DFT results

According to ωB97X-D3(BJ), gaseous NiPr2⁺ (singlet, rearranged, cation of: diisopropylaminyl radical) has a Hirshfeld charge of the nitrogen atom of -0.01 e.